DFT results

| formula | system | functional | remark | Bader atomic charge of the Cu atom taking part in the reaction, at the transition state [e] | Bader atomic charge of the C atom taking part in the reaction, at the transition state [e] | Bader atomic charge of the H atom taking part in the reaction, at the transition state [e] |
|---|---|---|---|---|---|---|
| clean (111) surface of copper | reaction AlMe2(OiPr) → C5H12AlO* + H* (by C-H scission; AlMe2(OiPr) = isopropoxodimethylaluminium) at a full inhibitor layer of acetylacetone (enol) (bound by Hacac → C5H7O2* + ½ H2; 2.7 per nm²), lateral cell area: 1.48 nm² | r²SCAN+rVV10 | the inhibitors move aside, over an unknown barrier | 0.19 | -0.92 | -0.12 |